formula	space group	case	theory	remark	result
potassium telluride (K2Te)	Fm-3m, #225	K self-interstitial, in the growth environment that most promotes this defect	r2SCAN+rVV10 with HSE06 band edges	-	ΔEf(q = +1) with the Fermi energy at the VBM -2.29 eV; ΔEf(q = 0) with the Fermi energy at the VBM 0.56 eV
lithium hexathiohypodiphosphate (Li4P2S6)	P-3m1, #164	S-site As, 6i site at (0.23, 0.77, 0.24), under the growth conditions most favorable for the defect	r2SCAN with HSE06 band edges	-	ΔEf(q = +3) with the Fermi energy at the VBM -0.32 eV; ΔEf(q = +2) with the Fermi energy at the VBM -0.09 eV; ΔEf(q = +1) with the Fermi energy at the VBM 0.39 eV; ΔEf(q = 0) with the Fermi energy at the VBM 1.66 eV; ΔEf(q = -1) with the Fermi energy at the VBM 3.47 eV
Y6MoO12	R-3, #148	Mo self-interstitial, in the growth environment that most promotes this defect	r2SCAN with HSE06 band edges	further charges may be stable	ΔEf(q = +6) with the Fermi energy at the VBM -11.77 eV; ΔEf(q = +5) with the Fermi energy at the VBM -10.00 eV; ΔEf(q = +4) with the Fermi energy at the VBM -7.69 eV; ΔEf(q = +3) with the Fermi energy at the VBM -5.19 eV; ΔEf(q = +2) with the Fermi energy at the VBM -1.90 eV
strontium metasilicate (SrSiO3)	P-1, #2	O vacancy, 2i site at (0.43, 0.37, 0.4), under the growth conditions most favorable for the defect	r2SCAN with HSE06 band edges	further charges may be stable	ΔEf(q = +2) with the Fermi energy at the VBM -4.71 eV; ΔEf(q = +1) with the Fermi energy at the VBM -1.46 eV; ΔEf(q = 0) with the Fermi energy at the VBM 1.26 eV